DFT results

HSE06 (relaxed in HSE06) gives interstitial H in amorphous In-W-O with an In/W atomic ratio of 14/1 (Δμ = 0 relative to ½H2, E_F = CBM, sample 5 with 156 atoms) (remark: a learned potential made the glass; not checked against measurements) a site-minimum formation energy, charge +1 of -1.49 eV, a formation energy E_f at the most favorable site for charge -1, with the -1 state restricted to the hydride of 0.93 eV and a formation energy of the charge -1 defect at its most stable site as an OH group with two electrons trapped alongside of 0.11 eV.
DD-PBE0 gives interstitial H in amorphous In-Ge oxide (In:Ge = 5:1) (155-atom sample no. 4, Fermi level at the conduction band minimum, against ½H2) (remark: a learned potential made the glass; not checked against measurements) a site-minimum formation energy, charge +1 of -1.07 eV and a formation energy E_f at the most favorable site for charge -1, with the -1 state restricted to the hydride of 0.44 eV.
HSE06 (relaxed in HSE06) gives missing oxygen atom in amorphous Ga-Zn oxide with an Ga-to-Zn atomic ratio of 1:2 (Δμ = 0 relative to ½O2, E_F = CBM, sample 3 with 156 atoms) (remark: a learned potential made the glass; not checked against measurements; corrected for the glass's own relaxation) a site-minimum formation energy, charge +2 of 3.34 eV.
r2SCAN meta-GGA gives interstitial H in amorphous In-Mg-O with an In/Mg atomic ratio of 5/1 (sample mean, E_F at the conduction-band edge, referenced to ½H2) (remark: a learned potential made the glass; not checked against measurements) a site-minimum formation energy, charge +1 of -1.50 eV and a formation energy E_f at the most favorable site for charge -1, with the -1 state restricted to the hydride of 1.25 eV.
HISS gives interstitial H in amorphous In-Hf-Zn oxide (In:Hf:Zn = 3:1:2) (145-atom sample no. 3, Fermi level at the conduction band minimum, against ½H2) (remark: a learned potential made the glass; not checked against measurements; includes a lasting rearrangement of the glass) a formation energy of the charge -1 defect at its most stable site as an OH group with two electrons trapped alongside of -0.65 eV.
HISS gives interstitial H in amorphous In-Ga-O with an In/Ga atomic ratio of 2/1 (Δμ = 0 relative to ½H2, E_F = CBM, sample 3 with 180 atoms) (remark: a learned potential made the glass; not checked against measurements; includes a lasting rearrangement of the glass) a formation energy of the charge -1 defect at its most stable site as an OH group with two electrons trapped alongside of -0.22 eV.
HISS gives H interstitial in amorphous In-Ga-Zn-O (In:Ga:Zn = 3:2:1) (Δμ = 0 relative to ½H2, E_F = CBM, sample 3 with 174 atoms) (remark: a learned potential made the glass; not checked against measurements; includes a lasting rearrangement of the glass) a formation energy of the charge -1 defect at its most stable site as an OH group with two electrons trapped alongside of 0.19 eV.
HSE06 (relaxed in HSE06) predicts that H interstitial in amorphous In-W-Zn-O (In:W:Zn = 3:1:2) (Δμ = 0 relative to ½H2, E_F = CBM, sample 6 with 155 atoms) (remark: a learned potential made the glass; not checked against measurements; includes a lasting rearrangement of the glass) has a formation energy of the charge -1 defect at its most stable site as an OH group with two electrons trapped alongside of -1.23 eV.